step CH3CH2OH* → CH3CHOH* + H* on hfac-precovered Ir(111) (1.9 hfac/nm²), 1.61 nm² cell, hfac: hexafluoroacetylacetonate by harmonic transition-state theory on RPBE//rev-vdW-DF2 (remark: the barrier may be too high, as the path starts above the reactants' lowest state; any barrier to entering the layer is left out) => log10 γ (reaction probability per gas-phase collision with the surface, no blocking by the layer, 300 °C) -14.0